First-principles data

| Formula | Symmetry | System | Functional | Result |
|---|---|---|---|---|
| TlSe-type In₀.₅Ga₀.₅Te | I4/mcm | zinc atom occupying an indium lattice site, 12.5% Zn | HSE | calculated gap between filled and empty levels 0.000 eV |
| Ge₄Sn₄SeSTe₆ | I4mm | - | r²SCAN | volume 28.6 Å³ per atom |
| YPd₂Si₂ | I4/mmm | platinum atom occupying a palladium lattice site, 10% Pt | GGA-PBEsol | density of states within about 0.4 eV of the Fermi level 0.499 states/eV per atom |
| CaAg2Se2 | P-3m1 | (11-20) surface, 4.3 Å film | r²SCAN+D4 | ionization energy 5.00 eV |